Task: estimate the ωB97X-D3(BJ) result for the post-abstraction complex for HfF<sub>4</sub> + SiCl<sub>3</sub> → HfF<sub>3</sub> + SiCl<sub>3</sub>F (gas phase) (doublet).
Answer: Hf-F distance (bond that the reaction breaks) 2.35 Å, Hf-F Mayer bond order (bond that the reaction breaks) 0.22, Si-F distance (bond that the reaction forms) 1.67 Å and Si-F Mayer bond order (bond that the reaction forms) 0.89

Q: What does ωB97X-D3(BJ) give for the gas-phase formation of Hf(CH<sub>3</sub>)<sub>3</sub>F and Al(CH<sub>3</sub>)<sub>2</sub>F from Hf(CH<sub>3</sub>)<sub>2</sub>F<sub>2</sub> and Al(CH<sub>3</sub>)<sub>3</sub> via ligand exchange?
A: The Hf-F distance (reacting bond in the first reactant) is 1.91 Å, the Hf-F Mayer bond order (reacting bond in the first reactant) is 0.98, the Hirshfeld charge on the Hf in the first reactant is 0.90 e, the Al-C distance (reacting bond in the second reactant) is 1.96 Å, the Al-C Mayer bond order (reacting bond in the second reactant) is 1.05 and the Hirshfeld charge on the Al in the second reactant is 0.59 e.